Simulation summary

PBEsol predicts that Au2 Cu1 Zn1 (space group P4/mmm) has a bulk resistivity × MFP, basal plane of 7.939 10⁻¹⁶ Ω m², a c-axis resistivity–mean free path product of 9.248 10⁻¹⁶ Ω m², a Hill-averaged Poisson ratio of 0.408, a vL (polycrystal) of 3.674 km s⁻¹, a polycrystalline transverse sound velocity of 1.446 km s⁻¹ and a Debye temperature derived from elastic moduli of 198.9 K.
PBEsol gives Ba2Ga (space group I4/mmm) a bulk resistivity × MFP, basal plane of 17.22 10⁻¹⁶ Ω m², a c-axis resistivity–mean free path product of 50.31 10⁻¹⁶ Ω m², a Hill-averaged Poisson ratio of 0.214, a vL (polycrystal) of 2.592 km s⁻¹, a polycrystalline transverse sound velocity of 1.564 km s⁻¹ and a Debye temperature derived from elastic moduli of 150.3 K.
r²SCAN gives Al1 Ga1 Ni1 Zn1 (space group P4mm) a bulk resistivity × MFP, basal plane of 8.523 10⁻¹⁶ Ω m² and a c-axis resistivity–mean free path product of 15.38 10⁻¹⁶ Ω m².
r²SCAN predicts that Ba1 Ga1 Sr2 (space group P4/mmm) has a bulk resistivity × MFP, basal plane of 19.95 10⁻¹⁶ Ω m² and a c-axis resistivity–mean free path product of 18.68 10⁻¹⁶ Ω m².
r²SCAN predicts that Lu1 O1 (space group P6_3/mmc) has a bulk resistivity × MFP, basal plane of 24.01 10⁻¹⁶ Ω m² and a c-axis resistivity–mean free path product of 6.459 10⁻¹⁶ Ω m².
PBEsol predicts that Ca2 Pd3 Sb1 (space group R-3m) has a bulk resistivity × MFP, basal plane of 20.84 10⁻¹⁶ Ω m², a c-axis resistivity–mean free path product of 10.20 10⁻¹⁶ Ω m², a Hill-averaged Poisson ratio of 0.320, a vL (polycrystal) of 4.529 km s⁻¹, a polycrystalline transverse sound velocity of 2.332 km s⁻¹ and a Debye temperature derived from elastic moduli of 287.9 K.
r²SCAN predicts that Pt1 Rh2 Sn1 (space group P4/mmm) has a bulk resistivity × MFP, basal plane of 10.21 10⁻¹⁶ Ω m² and a c-axis resistivity–mean free path product of 8.403 10⁻¹⁶ Ω m².
r²SCAN gives Ca1 Sc1 Se1 Te1 (space group R3m) a bulk resistivity × MFP, basal plane of 16.41 10⁻¹⁶ Ω m² and a c-axis resistivity–mean free path product of 32.93 10⁻¹⁶ Ω m².
r²SCAN predicts that Ag1 O2 Pd1 (space group R-3m) has a bulk resistivity × MFP, basal plane of 10.97 10⁻¹⁶ Ω m² and a c-axis resistivity–mean free path product of 14.72 10⁻¹⁶ Ω m².
r²SCAN gives Sc1 Se2 Y1 (space group R-3m) a bulk resistivity × MFP, basal plane of 11.16 10⁻¹⁶ Ω m² and a c-axis resistivity–mean free path product of 11.00 10⁻¹⁶ Ω m².
r²SCAN predicts that Mo1 Ru1 Ta1 V1 (space group P4mm) has a bulk resistivity × MFP, basal plane of 16.27 10⁻¹⁶ Ω m² and a c-axis resistivity–mean free path product of 14.99 10⁻¹⁶ Ω m².
PBEsol predicts that CaCuO2 (space group P4/mmm) has a bulk resistivity × MFP, basal plane of 12.29 10⁻¹⁶ Ω m² and a c-axis resistivity–mean free path product of 844.9 10⁻¹⁶ Ω m².
r²SCAN gives Ir2 Pd1 Zr1 (space group P4/mmm) a bulk resistivity × MFP, basal plane of 8.632 10⁻¹⁶ Ω m² and a c-axis resistivity–mean free path product of 11.34 10⁻¹⁶ Ω m².
PBEsol gives In1 Mo3 (space group P4/mmm) (at the lattice parameters of Ta3In) a bulk resistivity × MFP, basal plane of 13.78 10⁻¹⁶ Ω m² and a c-axis resistivity–mean free path product of 27.07 10⁻¹⁶ Ω m².
PBEsol predicts that Ca1 N2 (space group I4/mmm) (at the lattice parameters of SrN2) has a bulk resistivity × MFP, basal plane of 15.52 10⁻¹⁶ Ω m² and a c-axis resistivity–mean free path product of 7.364 10⁻¹⁶ Ω m².
r²SCAN predicts that Ir2 Pt1 (space group P-3m1) has a bulk resistivity × MFP, basal plane of 4.350 10⁻¹⁶ Ω m² and a c-axis resistivity–mean free path product of 5.142 10⁻¹⁶ Ω m².
r²SCAN predicts that Al2 Pt1 Rh1 (space group I-4m2) has a bulk resistivity × MFP, basal plane of 9.904 10⁻¹⁶ Ω m² and a c-axis resistivity–mean free path product of 13.45 10⁻¹⁶ Ω m².
TM gives Ir1 Pt1 (space group R-3m) a bulk resistivity × MFP, basal plane of 4.420 10⁻¹⁶ Ω m² and a c-axis resistivity–mean free path product of 3.937 10⁻¹⁶ Ω m².
PBEsol gives Au1 Ti2 Zn1 (space group I4/mmm) (at the lattice parameters of Ti2PdZn) a bulk resistivity × MFP, basal plane of 5.260 10⁻¹⁶ Ω m² and a c-axis resistivity–mean free path product of 13.18 10⁻¹⁶ Ω m².
r²SCAN gives ZrZn2Si (space group P4/mmm) (on the lattice of TiZn2Si) a bulk resistivity × MFP, basal plane of 12.37 10⁻¹⁶ Ω m² and a c-axis resistivity–mean free path product of 17.96 10⁻¹⁶ Ω m².
PBEsol predicts that TaW2Mo2 (space group I4/mmm) has a bulk resistivity × MFP, basal plane of 10.57 10⁻¹⁶ Ω m², a c-axis resistivity–mean free path product of 12.00 10⁻¹⁶ Ω m², a Hill-averaged Poisson ratio of 0.299, a vL (polycrystal) of 5.434 km s⁻¹, a polycrystalline transverse sound velocity of 2.908 km s⁻¹ and a Debye temperature derived from elastic moduli of 384.6 K.
LDA predicts that Ge1 Ru1 Ti1 (space group P-6m2) has a bulk resistivity × MFP, basal plane of 9.121 10⁻¹⁶ Ω m² and a c-axis resistivity–mean free path product of 7.630 10⁻¹⁶ Ω m².
PBEsol gives alpha-Ti (space group P6_3/mmc) a bulk resistivity × MFP, basal plane of 12.30 10⁻¹⁶ Ω m² and a c-axis resistivity–mean free path product of 9.786 10⁻¹⁶ Ω m².
r²SCAN predicts that Ag1 Sc1 Y2 (space group P4mm) (at the lattice parameters of Y2ScZn) has a bulk resistivity × MFP, basal plane of 10.87 10⁻¹⁶ Ω m² and a c-axis resistivity–mean free path product of 27.84 10⁻¹⁶ Ω m².
r²SCAN gives Pd1 V1 (space group P4/mmm) a bulk resistivity × MFP, basal plane of 7.002 10⁻¹⁶ Ω m² and a c-axis resistivity–mean free path product of 7.539 10⁻¹⁶ Ω m².
PBEsol predicts that Mg1 N2 Ta1 (space group P4/mmm) has a bulk resistivity × MFP, basal plane of 10.49 10⁻¹⁶ Ω m² and a c-axis resistivity–mean free path product of 11.42 10⁻¹⁶ Ω m².
PBEsol predicts that C2 Hf1 N1 Nb2 (space group P3m1) has a bulk resistivity × MFP, basal plane of 9.306 10⁻¹⁶ Ω m², a c-axis resistivity–mean free path product of 13.11 10⁻¹⁶ Ω m², a Hill-averaged Poisson ratio of 0.229, a vL (polycrystal) of 7.471 km s⁻¹, a polycrystalline transverse sound velocity of 4.428 km s⁻¹ and a Debye temperature derived from elastic moduli of 652.4 K.
PBEsol predicts that C1 V1 W1 (space group P-3m1) has a bulk resistivity × MFP, basal plane of 10.52 10⁻¹⁶ Ω m², a c-axis resistivity–mean free path product of 8.421 10⁻¹⁶ Ω m², a Hill-averaged Poisson ratio of 0.255, a vL (polycrystal) of 6.437 km s⁻¹, a polycrystalline transverse sound velocity of 3.690 km s⁻¹ and a Debye temperature derived from elastic moduli of 540.6 K.
SG4 gives Cu1 La1 Te1 (space group P-6m2) (at the lattice parameters of LaPdTe) a bulk resistivity × MFP, basal plane of 78.03 10⁻¹⁶ Ω m² and a c-axis resistivity–mean free path product of 67.87 10⁻¹⁶ Ω m².
r²SCAN gives Al2 Ni1 (space group P-3m1) a bulk resistivity × MFP, basal plane of 10.11 10⁻¹⁶ Ω m² and a c-axis resistivity–mean free path product of 9.037 10⁻¹⁶ Ω m².
PBEsol predicts that Pt3 Te2 (space group R32) has a bulk resistivity × MFP, basal plane of 22.56 10⁻¹⁶ Ω m², a c-axis resistivity–mean free path product of 24.14 10⁻¹⁶ Ω m², a Hill-averaged Poisson ratio of 0.361, a vL (polycrystal) of 3.597 km s⁻¹, a polycrystalline transverse sound velocity of 1.676 km s⁻¹ and a Debye temperature derived from elastic moduli of 204.3 K.
PBEsol gives Ba2Zn2SiSn (space group P-6m2) a bulk resistivity × MFP, basal plane of 36.08 10⁻¹⁶ Ω m², a c-axis resistivity–mean free path product of 116.4 10⁻¹⁶ Ω m², a Hill-averaged Poisson ratio of 0.240, a vL (polycrystal) of 3.882 km s⁻¹, a polycrystalline transverse sound velocity of 2.270 km s⁻¹ and a Debye temperature derived from elastic moduli of 246.1 K.